First-principles data

The reaction P(SiH3)3(g) + Cl* → P(SiH3)2* + SiH3Cl(g) (exchange with a surface group; the two bonds swap partners) at a surface Si atom on (001)-oriented silicon with a chemisorbed chlorine adlayer (2×1 reconstruction) (simulation box cross-sectional area: 2.36 nm2) was studied in HSE06-D3(BJ)//r2SCAN+rVV10 with a ωB97M-V cluster correction (remark: not checked against measurements), where its barrier height ΔE‡ referenced to the adsorbed reactant state equals 1.34 eV, its transition-state energy relative to the separated reactants equals 0.93 eV and its Ea,rev (from adsorbed products) equals 0.84 eV.
The reaction SiH4 → SiH3* + H* (dissociative adsorption) on bare α-Al2O3(0001) (1.37 nm² cell) was studied in RPBE//r2SCAN+rVV10 (remark: r2SCAN+rVV10 missed its lab check on barriers; other bonds change too), where its barrier height ΔE‡ referenced to the adsorbed reactant state equals 0.45 eV, its transition-state energy relative to the separated reactants equals 0.42 eV and its activation energy of the backward reaction equals 1.88 eV.